Computed values

With LDA on r²SCAN+rVV10 geometries, we obtain for a free-standing (101) film of 6 cation layers cut from tetragonal (P42/nmc) ZrO2 (indexed on a 3.6 × 3.6 × 5.2 Å cell, with 2 H2O taken up on each face, doped with 2 Gd for Zr and 1 O vacancy per 45 Å² cell, dopants in the middle layers) (remark: not checked against measurements; sensitive to the arrangement of H) a doping-induced change in vacuum-level offset (absolute value) of 0.33 eV.

Calculations on the reaction O-AlMeCl* + H2O → O-AlMe(OH)* + HCl (co-reactant's ligand exchange; following O-H* + AlMe2Cl → O-AlMeCl* + CH4; the grafted Al is bonded to one O and one OH of the surface) on α-cristobalite SiO2(101) with 4.9 single silanols per nm² (1.63 nm² cell) with transition-state theory on rev-vdW-DF2//r²SCAN+rVV10 (remark: r2SCAN+rVV10 missed its lab check on barriers; a higher saddle may lie on the way) yield a log10(k/s⁻¹) from the adsorbed state at 400 °C of 3.4.

With HSE06-D3(BJ)//r²SCAN+rVV10, we obtain for the etch reaction MgO(s) + 2 HCl(g) + en(g) → MgCl2(en)(g) + H2O(g) (en = ethylenediamine) of bulk MgO [Fm-3m] (remark: only r2SCAN+rVV10 has a lab check's verdict) an overall reaction energy, normalised to the number of atoms removed of -0.63 eV.

Calculations on wurtzite AlN with B on 4.17% of the cation sites and Gd on 4.17% of the cation sites (stress-free, one quasi-random Al44B2Gd2N48 cell) with HSE06 on r²SCAN+rVV10 geometries (remark: this method missed its lab check; 4f levels left out) yield a calculated band gap (counting any defect levels) of 5.3 eV.

With optB88-vdW//rev-vdW-DF2, we obtain for SiH3CH3* → CH3* + SiH3* on F-precovered, Si-terminated NbSi2(10-12) (16.3 F/nm²) (supercell area of 1.53 nm²) (remark: the same calculation in rev-vdW-DF2 missed its lab check on clean surfaces' barriers; the layer has a lower arrangement that the search missed; the surface itself rearranges; the layer rearranges into a higher form than its reference, and a lower one may exist; may include a further rebuilding of the surface; a lower path, on which other bonds change too, may exist) a TS energy vs. gas-phase reactant of 4.37 eV.

With G0W0@ωB97X-D3(BJ)//ωB97X-D3(BJ), we obtain for gaseous MoBr(CO)2 (name: bromodicarbonylmolybdenum) (remark: not checked against measurements; a ground state's spin is unsure) a binding energy of occupied level 7, counted from the highest, with levels of like energy grouped of 11.5 eV, a binding energy of occupied level 8, counted from the highest, with levels of like energy grouped of 11.7 eV, a binding energy of occupied level 9, counted from the highest, with levels of like energy grouped of 15.2 eV, a binding energy of occupied level 10, counted from the highest, with levels of like energy grouped of 15.6 eV, a binding energy of occupied level 11, counted from the highest, with levels of like energy grouped of 16.0 eV and a binding energy of occupied level 12, counted from the highest, with levels of like energy grouped of 16.5 eV.

Calculations on a complex of a substitutional Bi atom and a substitutional Te atom (Bi_Si–Te_Si) in silicon-I (charge 0, spin 1/2, about C3v symmetry, nucleus: Si with 4 Si at 2.36 Å, 4.48 Å from the atom with the most spin, mean of 3 alike, the lower in isotropic coupling's size of 2 such) with DD-PBE0 on HSE06 geometries (remark: probably depends on the cell's size) yield a Voronoi atomic spin population ρ of 0.002 electrons.

With PBEsol ΔSCF on r²SCAN+rVV10 geometries, we obtain for an N atom (bonded to 2 N, and to Hf of the surface) of intact adsorbed benzotriazole on fluorinated (-111) surface of monoclinic HfO2 with 18.3 F atoms per nm² (coverage = 0.76/nm2) (remark: not checked against measurements; the surface is metastable, as it has a lower form; a bond of the surface opens) a core-level N 1s binding-energy shift (relative to N bonded to 2 N in gaseous benzotriazole) of 1.76 eV.

With rev-vdW-DF2 with HSE06 band edges, we obtain for I on Se's site in Ge4SeS3 [P-1] (an ordered alloy, with the pure elements as reservoirs) (remark: not checked against measurements) a formation energy ΔEf with the Fermi level at the center of the bandgap of 0.94 eV and a ground-state defect charge for EF − EV = Eg/2 of 1 e.

With r²SCAN+rVV10, we obtain for the reaction Si-O + NH3 → Si-NH2 + H-O of one molecule with one Si-O bond in La2Si2O7 in non-crystalline form (at one 1.63 Å bond picked for a low transition state, with the attacked Si bonded to 4 O, and the leaving O to 1 Si and 2 La at angles of 100° and 130° to the bond, at the transition state) (remark: a learned potential made the glass; other bonds change too; the highest of 3 saddles) an attacked-Si Bader charge of 3.22 e, a Bader charge of the leaving oxygen of -1.42 e, an atoms-in-molecules (AIM) net charge of the molecule's nitrogen of -1.39 e and a Bader charge on the transferred H atom of 0.63 e.

Calculations on a complex of P-site N and a Ga-site vacancy (N_P–V_Ga) in 3C-gallium phosphide (charge -1, C3v symmetry, local vibrational mode: the 2nd highest of 2, in a phonon gap) with r2SCAN meta-GGA (remark: its lab check passed, but had no case like this; the cell may be too small) yield a harmonic ¹⁴N → ¹⁵N isotope shift for the defect N atom of -5.2 cm-1.

Calculations on gaseous HfCl(NMe2) (name: chloro(dimethylamido)hafnium) with G0W0@ωB97X-D3(BJ)//ωB97X-D3(BJ) (remark: not checked against measurements; the spin-orbit correction may lower a closed shell slightly too much) yield a binding energy of occupied level 7, counted from the highest, with levels of like energy grouped of 13.7 eV, a binding energy of occupied level 8, counted from the highest, with levels of like energy grouped of 14.5 eV, a binding energy of occupied level 9, counted from the highest, with levels of like energy grouped of 15.7 eV, a binding energy of occupied level 10, counted from the highest, with levels of like energy grouped of 16.2 eV, a binding energy of occupied level 11, counted from the highest, with levels of like energy grouped of 20.5 eV and a binding energy of occupied level 12, counted from the highest, with levels of like energy grouped of 23.4 eV.

Calculations on a Zn atom (bonded to 4 O at 1.94 to 2.05 Å) (the higher in coupling of 2 such) in In-Zn-O in the amorphous phase (In:Zn at. ratio 1:2) (pristine, quenched model 5) with r²SCAN with semicore states (remark: such values missed their lab check; a learned potential made the glass) yield a zinc-67 quadrupolar coupling C_Q of -12.5 MHz.

With RPBE//r²SCAN+rVV10, we obtain for the removal of one surface atom as NbH(g) on H/NbN(100) with 1.3 H atoms nm⁻² adsorbed on the originally clean surface (0.78 nm² supercell) (remark: not checked against measurements; an upper bound) a minimum removal energy over the sites sampled, any ligands coming from the surface of 7.37 eV.

With HISS, we obtain for Ge on Si's site with added H near the interface of nitrided SiO2 on the polar faces of 4H-SiC (3.2 Å into the 4H-SiC from interface 1, the Si face, (0001), of 4H-SiC against nitrided SiO2) (remark: one site in one model; shallow levels aren't counted) a favored charge state with the Fermi energy at the 4H-SiC VBM of 1 e and a most stable charge state when EF lies at the CBM of 4H-SiC of -1 e.

Calculations on a Ga atom (bonded to 3 O at 1.83 to 1.94 Å and 1 In at 2.64 Å; 2.3 Å from the defect's centre; 6.8 Å into the amorphous InGaZnO4 from the other interface) at an O vacancy with added 2 H (charge +2; 5.1 Å into the amorphous InGaZnO4 from the interface) in a stack of amorphous InGaZnO4 with an amorphous HfO2 overlayer with HSE06 hybrid DFT (remark: one small model of the interface; includes a wider rearrangement of the stack; the passivant doesn't stay bonded at the defect) yield a net charge on Ga from ground-state IAO population analysis of 0.67 e.

Calculations on indium antimonide [F-43m, no. 216] (fully relaxed (111)[11-2] shear deformation) with r2SCAN meta-GGA (remark: not checked against measurements) yield a γ_eng at τ_peak of 31.5 %.

Calculations on the etch step (*Ge)SiF3 + HF(g) + H2O(g) → *GeH + H2O(g) + SiF4(g) (HF breaking the last Si-Ge back bond, with H2O as the proton's relay) on slab of Ge(111) whose top-layer atoms are each capped with one H (cell area 1.25 nm²) with r²SCAN+rVV10 (remark: other bonds change too) yield a change in outward dipole moment per cell after the reaction step and removal of any gaseous product, relative to the surface before the step of 0.27 e Å.

Calculations on a near-interface oxygen vacancy in the Al2O3/In-terminated InP(001) stack (5.8 Å into the amorphous Al2O3 from interface 1, the upper cation-terminated (001) face of InP against Al2O3, total charge +1, reaction: H in the O vacancy → the vacancy + H on a nearby anion) with r²SCAN + harmonic transition-state theory (remark: one path at one site in one model; only H's modes are counted; no tunnelling; not checked against measurements) yield a H/D KIE for the forward step at 125 °C of 1.7 and a H/D KIE for the forward step at 400 °C of 1.5.

With r2SCAN meta-GGA, we obtain for Zn substituting for Ti in amorphous TiB2 (averaged over sites) (remark: not checked against measurements; a learned potential made the glass) a formation energy of the substitutional atom, bulk Zn and Ti references of 2.72 eV.

With r²SCAN with semicore states, we obtain for a Zn atom (bonded to 4 O at 2.00 to 2.11 Å) in amorphous mixed oxide of indium, gallium and zinc in the atomic proportions 1:3:6 (pristine, quenched model 5) (remark: such values missed their lab check; a learned potential made the glass) a zinc-67 quadrupolar coupling C_Q of 26.7 MHz.

With r²SCAN+rVV10, we obtain for the reaction O-H* + HfCp(NMe2)3 → O-Hf(C5H5)(NMe2)2* + HNMe2 (first ligand exchange) on hydroxylated monoclinic ZrO2 (-111) with a bridging OH density of 4.5 nm⁻² (cell area 1.33 nm²) (remark: includes a rearrangement of the surface) a ZPE correction to the pre-reaction adsorption energy of 0.00 eV.

Calculations on one extra Al atom in tantalum diboride [P6/mmm, no. 191] (on a B site, having kicked out the B atom) with r2SCAN meta-GGA yield an Al site moment, m(Al) of 0 Bohr magnetons, a trace of the relaxation volume tensor of 22.2 Å3 and a shortest Al-B interatomic distance of 1.98 angstrom.

With HSE06 ΔSCF on r²SCAN+rVV10 geometries, we obtain for an N atom (bonded to 2 C and Si) of intact adsorbed SiH2(NEt2)2 on a-Al2O3 functionalized with OH at 7.2 groups/nm² (coverage = 0.45/nm2) (remark: its lab check passed, but had no case like this; one small patch, and a learned potential made the glass; the surface is metastable, as it has a lower form) a N 1s core ionization energy (relative to the vacuum level of the surface with no adsorbate, calibrated using one experimental peak) of 403.80 eV.

Calculations on perovskite SrTiO3 with 1 Ca for Sr and 1 Hf for Ti in 8 formula units (one quasi-random cell, stress-free, space group P1, pseudocubic axes a ≤ b ≤ c, single domain at 0 K and fixed strain) with DFT (PBEsol) (remark: the same calculation in r2SCAN+rVV10 missed its lab check; the perovskite cell's tilts and polarity may come from its cation order; functionals disagree over twofold along one direction; the cell is polar, so this may be a frozen ferroelectric's response; omits the quantum motion that keeps real SrTiO3 non-polar) yield a lowest eigenvalue of ε(0) of 73.2, an intermediate principal value of the static permittivity tensor of 103 and a static dielectric constant κ along the highest-permittivity principal axis of 145.

With PW6B95-D3(BJ)//ωB97X-D3(BJ), we obtain for the gas-phase reaction Ta(CH3O)2(CH3)Cl2 + CH3OH → Ta(CH3O)3Cl2 + CH4 (remark: the same calculation in ωB97M-V missed its lab check on transition metals' reaction enthalpies) a ΔH_rxn at 298 K of -154.1 kJ mol⁻¹.

With PBE0-D3(BJ)/SMD//B3LYP-D4, we obtain for Ge-Ge bond cleavage by HF in the germanium cluster model Ge(GeH3)(OH)2-GeH3 in water (direct path (no adduct), 1 extra explicit water, 1 M etchant) (remark: this method missed its lab check) a Gibbs free energy of the reactant complex relative to the separated reactants at 25 °C of 13.0 kJ mol⁻¹, a Gibbs free energy of TS1 (Ge–F formation, Ge–Ge cleavage and H transfer) relative to the separated reactants at 25 °C of 177.3 kJ mol⁻¹, a relative free energy of the post-cleavage intermediate carrying a new group on its center (25 °C, sum of isolated reactants set to zero) of 143.5 kJ mol⁻¹, a G_rel of the 2nd TS (H transfer, 25 °C, reference: reactants at infinite separation) of 145.7 kJ mol⁻¹ and a G_rel of the product complex (25 °C, reference: infinitely separated reactants) of 1.3 kJ mol⁻¹.

With HISS, we obtain for a complex of C-site P and interstitial H (P_C–H_i) in 4H-silicon carbide (at the h site of C, total magnetic moment 0 μ_B for q = +2 and 1 μ_B for q = +1, metastable configuration for q = +2) (remark: one charge is never the lowest (negative U); the pair isn't bound at some charges; this method missed its lab check) a (2+/1+) level relative to the valence band maximum of 2.08 eV and a (2+/1+) level's depth below the conduction band minimum of 1.60 eV.

Calculations on an H atom (of a hydroxyl; nearest O at 0.978 and 1.91 Å; its O has Ga at 1.88 Å (which has 4 O), Ga at 1.96 Å (6 O)) at interstitial H (charge +1; as a hydroxyl; nearest metals Ga at 2.4 Å, Ga at 2.5 Å, Ga at 2.5 Å, Ga at 2.6 Å and Ga at 3.0 Å) in am-Ga2O3 with LAK on r²SCAN geometries (remark: such values missed their lab check, which had only other elements; a learned potential made the glass) yield a ²H QCC (C_Q) of 0.246 MHz and a quadrupolar asymmetry parameter ηQ of 0.07.

With r2SCAN meta-GGA, we obtain for an H atom (of a hydroxyl; nearest O at 0.997 and 1.69 Å; its O has Zn at 2.01 Å (which has 4 O), Zn at 2.10 Å (4 O), In at 2.15 Å (5 O)) at interstitial H (charge +1; as a hydroxyl; nearest metals Zn at 2.4 Å, Zn at 2.4 Å, Zn at 2.5 Å, Zn at 2.6 Å and Zn at 2.7 Å) in In-Zn-O in the amorphous phase (In:Zn at. ratio 1:5) (remark: such values missed their lab check, which had only other elements; a learned potential made the glass; includes a lasting rearrangement of the glass) a ²H QCC (C_Q) of 0.202 MHz and a quadrupolar asymmetry parameter ηQ of 0.03.

Calculations on a freestanding 1.08-nm-diameter nanowire oriented along the [2-1-10] direction of ditantalum nitride [P-3m1, no. 164] (periodic Ta14N7 cell of 21 atoms, current parallel to the wire, at 300 K) with r2SCAN meta-GGA (remark: not checked against measurements; magnetic here, unlike the bulk, perhaps spuriously) yield a ballistic Landauer conductance of 3.89 G₀, a Sharvin conductance per unit cross section GSh/A of 0.330 ×10¹⁵ S/m², a per-area ballistic conductance ratio (G/A)/(G/A)_bulk of 0.469, an electrical conductivity normalized to the bulk value for the same constant relaxation time of 0.284 and a percentage of ballistic conductance carried by majority-spin electrons of 43 %.

Calculations on an ordered monolayer of the sulfonic acid C6H6O3S (R-SO3H → RSO3* + ½ H2, R = phenyl) on clean Al(111) single-crystal surface (4.84 × 10¹⁴ molecules/cm², 2 per cell) with optB88-vdW on rev-vdW-DF2 geometries (remark: this kind of calculation missed its lab check; such changes were mostly too negative; noisy by about 0.05 eV; a thicker slab binds a little more weakly) yield a ΔWF upon coating of -1.96 eV.